Calculated properties

Task: estimate the r2SCAN+rVV10 result for the (100) surface of Pb4TeSSe2 (I4/mmm) (6.2 Å film) (remark: doubtful: it includes the strain energy of another functional's geometry).
Answer: surface energy σ 0.28 J/m²

Task: estimate the DFT (PBEsol) result for a (110)-oriented surface of TiGeSi (No. 22) (6.3 Å film).
Answer: surface energy σ 1.85 J/m²

Task: estimate the MACE-MPA-0 (machine-learned potential) result for a (010)-oriented surface of TiAl₂ (No. 65) (18.1 Å film).
Answer: surface energy σ 1.68 J/m²

Task: estimate the Buckingham (force field) result for a (001)-oriented surface of TiO₂(B) (No. 12) (6.3 Å film).
Answer: surface energy σ 1.04 J/m²
In the lab, TiO2 (rutile, P42/mnm) shows a mean surface energy of 2.2 J/m² (anhydrous surface).

Q: What does SevenNet-0 (machine-learned potential) give for the (11-20) surface of MgZnO2 (R3m) (6.5 Å film)?
A: The surface energy σ is 1.12 J/m².

Task: estimate the DFT (PBE) result for a (001)-oriented surface of epsilon-FeSi (8.8 Å film) (remark: doubtful: it includes the strain energy of another functional's geometry).
Answer: surface energy σ 2.21 J/m²

Q: What does PET-MAD-S 1.6 (machine-learned potential) give for the (11-20) surface of InGaNAs (R3m) (7.4 Å film)?
A: The surface energy σ is 0.68 J/m².

Task: estimate the DFT (PBEsol) result for a (110)-oriented surface of RuNiSi₂ (No. 123) (4.1 Å film).
Answer: surface energy σ 1.37 J/m²

Task: estimate the AM05 result for a (11-20)-oriented surface of Ca₂PI (No. 166) (4.3 Å film) (remark: doubtful: it includes the strain energy of another functional's geometry).
Answer: surface energy σ 0.63 J/m²

Q: What does DFT-LDA give for a (001)-oriented surface of CrSi (No. 198) (4.5 Å film) (remark: doubtful: it includes the strain energy of another functional's geometry)?
A: The surface energy σ is 2.18 J/m².

Q: What does DFT (PBEsol) give for the (110) surface of CaGa2C2 (P2/m) (7.7 Å film) (remark: doubtful: it includes the strain energy of another functional's geometry)?
A: The surface energy σ is 0.41 J/m².

Q: What does PET-OMat-S (machine-learned potential) give for a (11-20)-oriented surface of Ge₃C (No. 156) (5.3 Å film)?
A: The surface energy σ is 0.50 J/m².

Q: What does PET-OMat-S (machine-learned potential) give for a (0001)-oriented surface of Pt₂Rh (No. 164) (13.6 Å film)?
A: The surface energy σ is 1.32 J/m².

Task: estimate the DFT (PBEsol) result for the (10-10) surface of YF3 (P-3m1) (6.8 Å film).
Answer: surface energy σ 0.35 J/m²

Q: What does EAM (force field) give for a (010)-oriented surface of ordered W₀.₅Mo₀.₅ (No. 65) (4.5 Å film)?
A: The surface energy σ is 2.37 J/m².

Q: What does MACE-MPA-0 (machine-learned potential) give for a (110)-oriented surface of gamma-MgAgSb (9.2 Å film)?
A: The surface energy σ is 0.55 J/m².